First-principles data

| crystal | system | functional | remark | Ni 2p3/2 relative binding energy (substrate line set to zero) [eV] | ΔBE_initial(Ni 2p3/2) vs. substrate peak [eV] | relaxation contribution to the Ni 2p3/2 chemical shift with respect to the substrate peak [eV] |
|---|---|---|---|---|---|---|
| clean (010) face of orthorhombic NiSi (Pnma, shortest axis b) | surface Ni atom (bonded to 4 Si, and to N of the adsorbate; 0.4 Å above the adsorbate-free surface's top heavy atom) beside intact adsorbed Ta(NMe2)5, coverage 0.44 per nm² | r²SCAN ΔSCF on r²SCAN+rVV10 geometries | its lab check passed, but had no case like this; the thin slab distorts; the surface is metastable, as it has a lower form; at best metastable, as a reacted form is lower | -0.80 | -0.74 | -0.06 |